First-principles data

According to optB88-vdW//rev-vdW-DF2, the reaction (CH3)2NNH2* → N(CH3)2* + NH2* on Ru(0001) precovered with 1.9 (Cp) per nm² (1.59 nm² cell) (remark: the same calculation in rev-vdW-DF2 missed its lab check on clean surfaces' barriers; any barrier to entering the layer is left out) has an apparent activation barrier, referenced to the gas-phase reactant of -0.99 eV.
According to LAK on r2SCAN geometries, a Ga atom (bonded to 4 O at 1.82 to 1.86 Å) in amorphous indium gallium zinc oxide with an atomic ratio of In:Ga:Zn = 1:3:6 (defect-free, melt-quenched sample 6) (remark: such values missed their lab check; a learned potential made the glass) has a C_Q(⁷¹Ga) of 14.4 MHz.
At the DFT (r2SCAN) level, one impact of a neutral 5 eV H atom on a-SiO2 with surface Si–CH3 groups (4.1 nm⁻²) (incident along the normal, aimed at a point 0.1 Å from the highest Si atom, on a line that passes 1.28 Å from H 1.7 Å above the top and 1.40 Å from C 0.8 Å above the top, slab at 0 K, at the moment of the greatest force on the projectile) (remark: not checked against measurements; one trajectory, not a mean; a learned potential made the glass) shows a potential energy referenced to the undisturbed surface and a distant projectile of 3.99 eV.
At the LAK with a full core hole on r2SCAN geometries level, an O atom (of a hydroxyl; neighbours Ga at 1.87 Å (which has 4 O), Ga at 2.19 Å (5 O); H at 0.972 Å; 0.97 Å from the defect) at interstitial H (charge +1; as a hydroxyl; nearest metals Ga at 2.3 Å, Ga at 2.8 Å, Ga at 2.9 Å, Zn at 2.9 Å and Ga at 3.1 Å) in gallium zinc oxide (amorphous, 5 Ga per 1 Zn) (broadening = 1 eV, energy calibrated to expt. ZnO peak) (remark: not checked against measurements; a learned potential made the glass) shows a σ_peak (O K-edge absorption, 1st of 2 peaks) of 1.43 Mb and an O K-edge absorption cross section at the 2nd of 2 peaks of 0.88 Mb.
According to HISS, Zn on Al's site next to interstitial H in α-Al2O3 (space group R-3c) (net spin 0 μB at charge 0 and 1 μB at charge -1, in a metastable form at charge -1) (remark: one charge is never the lowest (negative U); other motions may carry the capture; one vibration describes it poorly; from an extrapolated curve; such barriers missed their lab check, and real ones can be far lower) has a Marcus barrier for hole capture in charge state -1 of 0.37 eV.
According to RPBE on r2SCAN+rVV10 geometries, a shorted capacitor of polar (Pca21) ZrO2 (001) between Mo(110) electrodes (8 cation planes thick, bcc Mo strained to fit the film, abrupt single-domain model, polarization counted from cubic fluorite, with 1 O removed for each outermost cation at its top interface, at the top electrode) (remark: the same calculation in r2SCAN+rVV10 missed its lab check; includes any change in the interface's bonding) has a change in electron Schottky barrier height on polarization reversal (P away from minus toward the electrode) of 0.68 eV.
At the TASK level, an N3-coordinated Ge that takes the place of an Al dangling-bond atom near the interface of Si3N4 deposited on polar-face Al0.25Ga0.75N (cation-polar (0001) Al0.25Ga0.75N/Si3N4 interface #1, site 0.7 Å into Al0.25Ga0.75N) (remark: one site in one model; the defect moves or rebonds away from this site; the same calculation in HSE06 missed its lab check) shows a defect transition level (+2/+1) above EV of Al0.25Ga0.75N of 0.74 eV.
According to hybrid DFT (HSE06), a gallium vacancy near the interface of SiO2 with the two polar faces of GaN (5.9 Å into the GaN from interface 1 (Ga-face (0001) GaN against SiO2), site bonded to 4 N) (remark: one site in one model; a metastable level; the defect moves or rebonds away from this site; a broken-symmetry spin state; this method missed its lab check; includes rebonding) has a vertical CTL from q = +2 to q = +1 with respect to the GaN VBM of 1.81 eV, a reorganisation energy released in charge state +1 after vertical charge transition from +2 of 0.81 eV and a ΔQ = (Σ mi ΔR_i²)^½ between charge states +2 and +1 of 11.9 amu^½ Å.
At the HSE06-D3(BJ)//r2SCAN+rVV10 with a ωB97M-V cluster correction level, the reaction PH3(g) → PH2* + H* (dissociative adsorption) at the two atoms of one dimer (bare C and bare C) on diamond(001)-2×1, otherwise covered with H (surface cell area 1.01 nm²) (remark: not checked against measurements) shows an adsorption energy before reaction (negative if bound) of -0.26 eV and a reaction energy from separated reactants to product of -3.32 eV.
At the DFT (r2SCAN) level, an O atom (bonded to 4 In; 3.77 Å from the defect) at interstitial H (charge -1; as a hydroxyl; nearest metals In at 2.5 Å, In at 2.6 Å, In at 2.8 Å, In at 3.0 Å and In at 3.3 Å) in indium gallium oxide (amorphous, 3 In per 1 Ga) (remark: not checked against measurements; a learned potential made the glass; it may ionize in a larger cell; metals trap two of the electrons, and in HSE06 such forms are almost never as stable as charge +1; without the cell's charged background, about 0.2 eV higher per unit of positive charge; with the core hole its sign may differ) shows an O 1s BE shift (initial state only) vs. mean O BE of the defect-free film of -0.67 eV and an initial-state O 1s core-level binding energy shift relative to the same atom in the defect-free structure of 0.11 eV.
According to r2SCAN ΔSCF on r2SCAN+rVV10 geometries, an F atom (in C5HF6O2; bonded to C; one of 6 alike) of reacted hexafluoroacetylacetone (enol) (split into C5HF6O2 (on Hf) and H (on O)) on a-HfO2 (6.7 OH/nm²) (adsorbate coverage of 0.84 per nm²) (remark: not checked against measurements; one small patch, and a learned potential made the glass; other products may be lower) has a F 1s chemical shift relative to F bonded to C in gas-phase Hhfac, mean over 6 alike atoms of -1.76 eV, an initial-state part of the F 1s shift (relative to F bonded to C in gaseous Hhfac, a mean over 6 such atoms) of -0.71 eV and a final-state (screening) part of the F 1s shift (relative to F bonded to C in gaseous Hhfac, a mean over 6 such atoms) of -1.05 eV.
At the DFT-PBEsol level, diffusion of the Si vacancy along the coincidence interface of tetragonal WSi2(110) with Ta-terminated WC-type TaN(0001) (near-coincidence 4:9 cell, rotated through 0.2°, TaN layer under 3.1% and 2.3% in-plane strain) (remark: the same calculation in r2SCAN missed its lab check; an idealized interface) shows a migration barrier in the easiest direction minus the bulk's, plus the segregation energy of -0.48 eV.
According to r2SCAN-D4//ωB97X-D3(BJ), the gas-phase dissociative ionization e⁻ + TiCl3(dmae) → TiCl2(dmae)⁺ + Cl + 2 e⁻ (dmae: 2-dimethylaminoethoxo) (remark: not checked against measurements) has a 0 K thermochemical limit for the reaction of 10.23 eV.
At the B3LYP-D4/C-PCM level, the second intermediate in the aqueous cleavage of the Si-N bond of Si(OSiH3)(NH2)2-NHSiH3 (a cluster model of silicon oxynitride) by HO2⁻ (keeping its O-O bond) (3 further explicit waters, etchant at 1 mol/L, associative path; at this point: adduct) shows a silicon–nitrogen separation along the bond to the leaving group of 2.088 Å.
According to DFT (r2SCAN), an H atom (of a hydroxyl; nearest O at 1.005 and 1.54 Å; its O has Ga at 1.91 Å (which has 4 O), Ga at 2.03 Å (5 O)) at interstitial H (charge -1; as a hydroxyl; nearest metals Ga at 2.5 Å, Ga at 2.5 Å, Ga at 2.6 Å, Ga at 2.6 Å and Ga at 2.9 Å) in amorphous In-Ga oxide (In:Ga = 1:5) (remark: such values missed their lab check, which had only other elements; a learned potential made the glass; metals trap two of the electrons, and in HSE06 such forms are almost never as stable as charge +1; includes a lasting rearrangement of the glass) has a ²H quadrupole coupling C_Q (eQV_zz/h) of 0.176 MHz and an asymmetry parameter of the nuclear quadrupole interaction of 0.13.
At the DFT-PBEsol level, a lone Ru adatom at a square-microfaceted A step on Re(0001) (remark: the same calculation in r2SCAN+rVV10 missed its lab check on barriers) shows an activation energy for adatom hopping on the upper terrace of 0.643 eV, an Ed for hopping along the lower side of the step edge of 1.212 eV, a hopping barrier for interlayer transport down the step, measured from the upper-edge site of 1.167 eV, a step-edge (Ehrlich–Schwoebel) barrier for interlayer hopping, descent saddle minus terrace saddle of 0.404 eV, a descent saddle-point energy for the exchange mechanism, relative to the upper-edge adsorption site of 0.766 eV and an EES (exchange), descent saddle relative to terrace saddle of 0.002 eV.
According to rev-vdW-DF2, 6-atom Nb cluster on a free-standing MoS2 monolayer with 1/16 of the top-layer S atoms removed (minimum-energy configuration found, non-reacted with the surface) (remark: the same calculation in r2SCAN+rVV10 missed its lab check; rests on an intact structure that is metastable against reacting with the surface) has a ΔE per atom relative to bulk metal of 1.72 eV.
At the PBE0-D3(BJ)//ωB97X-D3(BJ) level, the gas-phase silylation reaction SiH3N(CH3)2 + Si2Cl6 → SiH3SiCl3 + SiCl3N(CH3)2 (remark: not checked against measurements) shows a ΔH of reaction at 298 K of -35.4 kJ/mol.
At the r2SCAN on PBEsol geometries level, non-crystalline W45Si30N25 (generated by melt quenching) (remark: its elements have begun to separate, so it may depend on the cell's size; a learned potential made the glass) shows a Fermi-level density of states of 0.37 states/(eV atom).
At the r2SCAN+rVV10//rev-vdW-DF2 level, *AlH(CH3)2 decomposition to *AlH(CH3) + *CH3 over the Al-terminated (100) facet of RuAl already covered by 13.0 F adatoms per nm² (1.07 nm² surface supercell) (remark: the same calculation in rev-vdW-DF2 missed its lab check on clean surfaces' barriers; a bond is so stretched that an adsorbate may be little more than its pieces; the layer rearranges into a higher form than its reference, and a lower one may exist; the surface itself rearranges; the barrier may be too high, as the path starts above the reactants' lowest state; the saddle has no imaginary mode on a rigid slab; the saddle is mainly another motion than the bond's breaking) shows an Ea,rev (from separately adsorbed products) of 3.31 eV.
At the DFT (r2SCAN) level, an O atom (bonded to 3 Ga; 3.91 Å from the defect) at an O vacancy (charge +2; the missing O was bonded to 1 Ga and 3 Zn; nearest metals Ga at 2.2 Å, Zn at 2.7 Å, Zn at 2.8 Å, Zn at 2.8 Å and Zn at 3.1 Å) in gallium zinc oxide (amorphous, 1 Ga per 1 Zn) (remark: not checked against measurements; a learned potential made the glass; includes a lasting rearrangement of the glass; without the cell's charged background, about 0.2 eV higher per unit of positive charge; with the core hole its sign may differ) shows an O 1s BE shift (initial state only) vs. mean O BE of the defect-free film of 0.58 eV and an initial-state O 1s core-level binding energy shift relative to the same atom in the defect-free structure of 0.31 eV.
At the harmonic transition-state theory on RPBE//rev-vdW-DF2 level, the reaction Ta(NH2)I4* → TaI4* + NH2* on N-terminated ε-TaN(10-11) (remark: the barrier may be far too high, as the path may not begin at the reactant's lowest pose; only an estimate, as no saddle converged) shows a log10(kf/s⁻¹) at 200 °C of 2.2, a log10(kf/s⁻¹) at 300 °C of 4.1, a log10(kf/s⁻¹) at 400 °C of 5.5 and a 300 °C reverse rate constant per site at unit coverages, log10(k/s⁻¹) of -1.1.
According to r2SCAN+rVV10, Ta at the CSL interface of Ru(0001) with two graphene layers (solute on the most compressed Ru site, 0.82 nm² per solute atom, 13:16 surface-cell match, 13.9° rotation, graphene strain -1% and -1%) (remark: not checked against measurements; an idealized interface, with no sites tried inside the graphene) has a segregation energy from substitutional solution in bulk ruthenium (negative when the solute is bound) of -0.27 eV.
According to HSE06 ΔSCF on r2SCAN+rVV10 geometries, an F atom (in CF2; bonded to C; one of 2 alike) of reacted CF2 (turned into CClF2 (with Cl from the slab, on Si)) on Si(111), with one Cl on each top Si atom (coverage 0.87 per nm²) (remark: not checked against measurements; other products may be lower) has an EB(F 1s) − EB(F 1s, F bonded to C in CF2 gas) of -3.45 eV.